We ran DFT (LDA) on rock-salt barium sulfide (space group Fm-3m) (ε_biax = +2.4% in the (111) plane) and found that its E_strain is 7.584 meV per atom and its average in-plane normal stress (+ tensile, − compressive) is 1.701 GPa. When Pb5HgSe6 (space group C2/m) (+0.75% biaxial strain in the (001) plane) is calculated with PET-OMAD-S (machine-learned potential), the E_strain is 0.482 meV per atom and the average in-plane normal stress (+ tensile, − compressive) is 0.372 GPa. We ran BEEF-vdW on tetragonal ordered In0.75Al0.25As0.5Sb0.5 (space group P-4m2) (+1.2% [100] uniaxial strain) and found that its E_strain is 0.735 meV per atom and its axial stress under uniaxial loading (tensile positive) is 0.669 GPa. We ran MACE-MPA-0 (machine-learned potential) on rhombohedral SrLa2SnO6 (space group R3) (ε_biax = -1% in the (0001) plane) and found that its E_strain is 2.280 meV per atom and its average in-plane normal stress (+ tensile, − compressive) is -2.255 GPa. We ran DFT-PBEsol on tetragonal PbGeTe6 (space group P4/mmm) (ε_biax = +2.4% in the (110) plane) (remark: doubtful) and found that its E_strain is 6.101 meV per atom. When triclinic ordered K0.5Rb0.5SeO4F (space group P1) (ε_biax = -1% in the (010) plane) is calculated with DFT-r2SCAN, the E_strain is 0.750 meV per atom and the average in-plane normal stress (+ tensile, − compressive) is -0.429 GPa. We ran DFT-PBEsol on orthorhombic lanthanum ferrite (space group Imma) (ε_biax = +1.6% in the (001) plane) (remark: doubtful) and found that its E_strain is 4.753 meV per atom and its average in-plane normal stress (+ tensile, − compressive) is 4.254 GPa. When tetragonal PdPt4Ni3 (space group I4/mmm) (under biaxial strain of +1.5% in the (110) plane, other dimensions fixed) is calculated with EAM (force field), the E_strain is 8.967 meV per atom and the average in-plane normal stress (+ tensile, − compressive) is 7.019 GPa. We ran DFT-r2SCAN on orthorhombic barium titanate (shear strain of +3% between the [010] and [100] directions) and found that its E_strain is 4.533 meV per atom and its τ is 3.717 GPa. When RhCo3Al4 (space group P4/mmm) (+2.25% uniaxial strain along [001]) is calculated with MACE-MPA-0 (machine-learned potential), the E_strain is 3.715 meV per atom and the axial stress under uniaxial loading (tensile positive) is 4.253 GPa. When trigonal CaK2Se2 (space group P-3m1) (ε_biax = +0.8% in the (10-10) plane) is calculated with DFT (LDA), the E_strain is 0.494 meV per atom and the average in-plane normal stress (+ tensile, − compressive) is 0.331 GPa. When monoclinic ordered Sn0.5Ge0.5Bi2Te4 (space group Cm) (-1.5% [010] uniaxial strain) is calculated with vdW-DF-C09, the E_strain is 1.159 meV per atom and the axial stress under uniaxial loading (tensile positive) is -0.743 GPa. We ran rigid-ion Morse (force field) on cubic nickel germanate (space group Fd-3m) (uniaxially strained by +3% along [110], zero transverse strain) and found that its E_strain is 8.581 meV per atom and its axial stress under uniaxial loading (tensile positive) is 8.730 GPa. We ran PET-OMat-S+D3(BJ) (machine-learned potential) on triclinic silica (space group P1) (-1% [100] uniaxial strain) and found that its E_strain is 0.553 meV per atom and its axial stress under uniaxial loading (tensile positive) is -1.014 GPa. When AsSe (space group P21/c) (+2% uniaxial strain along [010], other dimensions held) is calculated with MACE-MPA-0+D3(BJ) (machine-learned potential), the E_strain is 0.882 meV per atom and the axial stress under uniaxial loading (tensile positive) is 0.478 GPa. When LiZn2GaS4 (space group I-42m) (-2.4% biaxial strain in the (100) plane, other dimensions held) is calculated with MACE-MPA-0+D3(BJ) (machine-learned potential), the E_strain is 10.74 meV per atom and the average in-plane normal stress (+ tensile, − compressive) is -3.887 GPa. We ran PET-MAD-S 1.6 (machine-learned potential) on orthorhombic calcium orthostannate (space group Pbam) (under biaxial strain of +3% in the (100) plane, other dimensions fixed) and found that its E_strain is 20.34 meV per atom and its average in-plane normal stress (+ tensile, − compressive) is 7.849 GPa. When tetragonal BaMn2Ge2 (space group I4/mmm) (ε_biax = -1% in the (001) plane) is calculated with DFT-PBEsol, the E_strain is 1.166 meV per atom and the average in-plane normal stress (+ tensile, − compressive) is -0.942 GPa. We ran PET-OMat-S (machine-learned potential) on Na4MgSi2Se6 (space group C2) (-2% uniaxial strain along [100]) and found that its E_strain is 1.615 meV per atom and its axial stress under uniaxial loading (tensile positive) is -1.060 GPa. We ran rVV10 on Sn4Ta4TeSe3 (space group I4mm) (+2% biaxial strain in the (001) plane, other dimensions held) (remark: doubtful) and found that its E_strain is 9.027 meV per atom. We ran DFT-r2SCAN on monoclinic Sc2CoGaGe (space group C2/m) (uniaxially strained by -4.5% along [100], zero transverse strain) (remark: doubtful) and found that its E_strain is 22.33 meV per atom. When triclinic C6H16B2Cl4N2 (space group P-1) (ε_biax = +4.5% in the (001) plane) is calculated with rVV10, the E_strain is 2.748 meV per atom and the average in-plane normal stress (+ tensile, − compressive) is 0.847 GPa. We ran MACE-MPA-0 (machine-learned potential) on tetragonal Ti5Al11 (space group P4mm) (+1.2% [110] uniaxial strain) and found that its E_strain is 1.455 meV per atom and its axial stress under uniaxial loading (tensile positive) is 2.431 GPa. When Y7Ni2TeSe (space group Imm2) (-1% uniaxial strain along [001]) is calculated with DFT-r2SCAN, the E_strain is 0.534 meV per atom and the axial stress under uniaxial loading (tensile positive) is -0.704 GPa.